Calculated properties

r2SCAN meta-GGA predicts that a Zn atom (bonded to 4 O; 3.73 Å from the defect) at an O vacancy holding one H (charge -1; as H on metal; the missing O was bonded to 1 In and 3 Zn; nearest metals Zn at 1.8 Å, Zn at 2.0 Å, Zn at 2.2 Å, In at 2.7 Å and Zn at 3.0 Å) in indium zinc oxide (amorphous, 1 In per 5 Zn) (remark: such values missed their lab check; a learned potential made the glass; it may ionize in a larger cell; metals trap two of the electrons, and in HSE06 such forms are almost never as stable as charge +1; includes a lasting rearrangement of the glass) has a C_Q (e²qQ/h) of ⁶⁷Zn of -24.0 MHz and a quadrupolar asymmetry parameter η$_Q$ of 0.19. HSE06 on r²SCAN geometries predicts that a Zn atom (bonded to 4 O; 3.60 Å from the defect) at interstitial H (charge +1; as a hydroxyl; nearest metals Zn at 2.5 Å, Ga at 2.5 Å, Zn at 2.6 Å, Zn at 2.9 Å and Zn at 3.1 Å) in gallium zinc oxide (amorphous, 1 Ga per 2 Zn) (remark: such values missed their lab check; a learned potential made the glass) has a C_Q (e²qQ/h) of ⁶⁷Zn of 18.0 MHz. LAK on r²SCAN geometries predicts that a Zn atom (neighbours O at 1.87, 1.95, 1.97 and 2.45 Å; nearest metal Zn at 2.74 Å; 2.5 Å from the defect) at an O vacancy (charge +2; the missing O was bonded to 4 Zn; nearest metals Zn at 2.3 Å, Zn at 2.5 Å, Zn at 2.7 Å, Zn at 2.7 Å and Ga at 3.3 Å) in amorphous Ga-Zn oxide (Ga:Zn = 1:1) (remark: such values missed their lab check; a learned potential made the glass) has a C_Q (e²qQ/h) of ⁶⁷Zn of 46.4 MHz and a quadrupolar asymmetry parameter η$_Q$ of 0.51. r2SCAN meta-GGA gives a Zn atom (bonded to 5 O; 3.64 Å from the defect) at an O vacancy (charge 0; the missing O was bonded to 1 Ga and 3 Zn; nearest metals Zn at 1.7 Å, Zn at 1.7 Å, Zn at 1.9 Å, Ga at 2.1 Å and Ga at 3.3 Å) in a-In–Ga–Zn–O with cation ratio In:Ga:Zn = 1:3:6 (remark: such values missed their lab check; a learned potential made the glass) a C_Q (e²qQ/h) of ⁶⁷Zn of -30.8 MHz and a quadrupolar asymmetry parameter η$_Q$ of 0.84. HSE06 on r²SCAN geometries predicts that a Zn atom (bonded to 4 O; 2.94 Å from the defect) at interstitial H (charge -1; as a hydroxyl; nearest metals In at 2.6 Å, Zn at 2.7 Å, In at 2.7 Å, Zn at 2.9 Å and Zn at 2.9 Å) in indium zinc oxide (amorphous, 1 In per 3 Zn) (remark: such values missed their lab check; a learned potential made the glass; it may ionize in a larger cell; metals trap two of the electrons, and in HSE06 such forms are almost never as stable as charge +1; includes a lasting rearrangement of the glass) has a C_Q (e²qQ/h) of ⁶⁷Zn of -21.3 MHz. HSE06 on r²SCAN geometries predicts that a Zn atom (bonded to 4 O at 1.95 to 2.00 Å) in amorphous Ga-Zn oxide (Ga:Zn = 1:5) (defect-free, quenched sample 6) (remark: such values missed their lab check; a learned potential made the glass) has a C_Q (e²qQ/h) of ⁶⁷Zn of 16.6 MHz. LAK on r²SCAN geometries gives a Zn atom (bonded to 4 O; 2.94 Å from the defect) at interstitial H (charge +1; as a hydroxyl; nearest metals Zn at 2.3 Å, Zn at 2.5 Å, Zn at 2.5 Å, In at 2.6 Å and Zn at 2.7 Å) in indium zinc oxide (amorphous, 1 In per 2 Zn) (remark: such values missed their lab check; a learned potential made the glass; the sign means little, as η is near 1) a C_Q (e²qQ/h) of ⁶⁷Zn of 16.4 MHz. HSE06 on r²SCAN geometries gives a Zn atom (bonded to 5 O; 3.80 Å from the defect) at interstitial H (charge -1; as a hydroxyl; nearest metals Zn at 2.5 Å, Zn at 2.5 Å, Zn at 2.5 Å, Zn at 2.8 Å and Ga at 3.2 Å) in amorphous In-Ga-Zn oxide (In:Ga:Zn = 1:1:4) (remark: such values missed their lab check; a learned potential made the glass; it may ionize in a larger cell; metals trap two of the electrons, and in HSE06 such forms are almost never as stable as charge +1) a C_Q (e²qQ/h) of ⁶⁷Zn of 17.9 MHz. r2SCAN meta-GGA predicts that a Zn atom (bonded to 4 O; 3.24 Å from the defect) at an O vacancy holding one H (charge -1; as H on metal; the missing O was bonded to 1 In, 1 Ga and 1 Zn; nearest metals Zn at 1.7 Å, Ga at 1.7 Å, In at 2.3 Å, In at 2.8 Å and Zn at 3.2 Å) in a-In–Ga–Zn–O with cation ratio In:Ga:Zn = 2:1:3 (remark: such values missed their lab check; a learned potential made the glass; it may ionize in a larger cell; metals trap two of the electrons, and in HSE06 such forms are almost never as stable as charge +1) has a C_Q (e²qQ/h) of ⁶⁷Zn of 23.0 MHz and a quadrupolar asymmetry parameter η$_Q$ of 0.47. r2SCAN meta-GGA gives a Zn atom (bonded to 4 O; 3.32 Å from the defect) at interstitial H (charge -1; as H on metal; nearest metals Zn at 1.7 Å, In at 1.9 Å, Zn at 2.9 Å, Zn at 3.3 Å and Zn at 3.4 Å) in amorphous In-Zn oxide (In:Zn = 1:1) (remark: such values missed their lab check; a learned potential made the glass; usually not the lowest form at this charge; includes a lasting rearrangement of the glass) a C_Q (e²qQ/h) of ⁶⁷Zn of -17.6 MHz and a quadrupolar asymmetry parameter η$_Q$ of 0.80. r2SCAN meta-GGA predicts that a Zn atom (neighbours O at 1.88, 1.89 and 1.95 Å; nearest metal In at 2.95 Å; 2.12 Å from the defect) at an O vacancy (charge +2; the missing O was bonded to 1 Ga and 3 Zn; nearest metals Zn at 2.1 Å, Zn at 2.3 Å, Ga at 2.9 Å, Zn at 2.9 Å and Zn at 3.4 Å) in amorphous In-Ga-Zn oxide (In:Ga:Zn = 1:1:2) (remark: such values missed their lab check; a learned potential made the glass) has a C_Q (e²qQ/h) of ⁶⁷Zn of 49.5 MHz and a quadrupolar asymmetry parameter η$_Q$ of 0.42.